DFT (PBEsol) gives the band of the Si-H stretch of SiH bonded to Ge and two Si (one mode per cell) at the reacting site before the step H* + Cl* → HCl(g) (at the two atoms of one dimer (Si-H and Ge-Cl)) on otherwise bare Si(001)-2×1 (2.4 nm² cell) (remark: not checked against measurements; rough, from few k-points) an infrared intensity per cell, sum of the two in-plane polarizations of 18 km/mol.
r²SCAN+rVV10 gives the band of the Si-O stretch of OH bonded to Hf and Si (mixed with the motion of the slab's own bonds; one mode per cell) at the reacting site after the step O-HfCl3* + H2O → O-HfCl2(OH)* + HCl (earlier: HfCl4 binds at O-H and loses Cl as HCl) on α-cristobalite SiO2(101) with 4.9 single silanols per nm² (1.6 nm² cell) (remark: not checked against measurements; the product may have lower forms) an infrared intensity per cell for polarization perpendicular to the surface of 40 km/mol.